Calculations on ZrRhSi (space group #62) with r2SCAN, for the best-conducting or the mean polarisation yield an energy of the lowest plasmon for the best-conducting or the mean polarisation of 19.55 eV. With r2SCAN+rVV10, we obtain for Cs2NbOCl5 (space group #107) a calculated least direct gap of 2.45 eV. Calculations on Be2Ru(CN)6 (space group #71) with r2SCAN+rVV10 yield an energy of formation of -0.15 eV/atom. With r²SCAN, we obtain for KOsCuP2 (space group #119) a volume of 20.1 Å³/atom.